BaMg2Ge [P4/nmm] / r2SCAN / interband ε2 (0.5 eV): 13 / interband ε2 (0.75 eV): 18 / interband ε2 (1 eV): 11 / interband ε2 (1.25 eV): 13 / interband ε2 (1.5 eV): 17 / interband ε2 (2 eV): 22
Pt5SiSb [P4/mmm] / r2SCAN / interband ε2 (3 eV): 18 / interband ε2 (5 eV): 8.1
LaNiAuGe2 [P4/nmm] / r2SCAN / interband ε2 (3 eV): 11 / interband ε2 (5 eV): 8.5
Sr2Pd8P [Amm2, No. 38] / r2SCAN / interband ε2 (3 eV): 9.5 / interband ε2 (5 eV): 4.6
MgHf4Ir5 [P4/mmm] / r2SCAN / interband ε2 (0.5 eV): 52 / interband ε2 (0.75 eV): 24 / interband ε2 (1 eV): 28 / interband ε2 (1.25 eV): 22 / interband ε2 (1.5 eV): 19 / interband ε2 (2 eV): 13
CaAg4 [I4/m, No. 87] / r2SCAN / interband ε2 (0.5 eV): 33 / interband ε2 (0.75 eV): 24 / interband ε2 (1 eV): 28 / interband ε2 (1.25 eV): 24 / interband ε2 (1.5 eV): 23 / interband ε2 (2 eV): 10
CaNi4As2 [P42/mnm, No. 136] / r2SCAN / interband ε2 (0.5 eV): 91 / interband ε2 (0.75 eV): 54 / interband ε2 (1 eV): 37 / interband ε2 (1.25 eV): 27 / interband ε2 (1.5 eV): 17 / interband ε2 (2 eV): 15
Y6SbTe3Se2 [C2/m, No. 12] / r2SCAN+rVV10 / interband ε2 (3 eV): 4.9 / interband ε2 (5 eV): 8.5
Nb3Rh3Ir2 [Pmmm, No. 47] / r2SCAN / interband ε2 (0.5 eV): 56 / interband ε2 (0.75 eV): 52 / interband ε2 (1 eV): 41 / interband ε2 (1.25 eV): 44 / interband ε2 (1.5 eV): 48 / interband ε2 (2 eV): 37
Ag5InGa2 [Immm, No. 71] / r2SCAN / interband ε2 (0.5 eV): 116 / interband ε2 (0.75 eV): 69 / interband ε2 (1 eV): 48 / interband ε2 (1.25 eV): 44 / interband ε2 (1.5 eV): 28 / interband ε2 (2 eV): 15
SrPt2Au3 [P6/mmm, No. 191] / r2SCAN / interband ε2 (0.5 eV): 8.8 / interband ε2 (0.75 eV): 27 / interband ε2 (1 eV): 39 / interband ε2 (1.25 eV): 27 / interband ε2 (1.5 eV): 22 / interband ε2 (2 eV): 13
Sc5ON4 [Immm] / r2SCAN / interband ε2 (0.5 eV): 20 / interband ε2 (0.75 eV): 4.6 / interband ε2 (1 eV): 1.8 / interband ε2 (1.25 eV): 0.90 / interband ε2 (1.5 eV): 0.53 / interband ε2 (2 eV): 0.26